Computed values

| compound | symmetry | system | functional | result | experiment |
|---|---|---|---|---|---|
| InPS4 | I-4 | - | r²SCAN+rVV10 | theoretical density 3.16 g/cm^3; decomposition energy (negative if stable) 1 meV per atom; crystal binding energy relative to isolated atoms 3.58 eV/atom | density = 3.16 g/cm³ (tetragonal) |
| stibiocolumbite (NbSbO4) | - | start: r²SCAN, carriers: holes | G₀W₀@r²SCAN, with spin-orbit coupling where it matters, averaged at 300 K, over all directions | ⟨mh*⟩ (G₀W₀) 2.64 mₑ | - |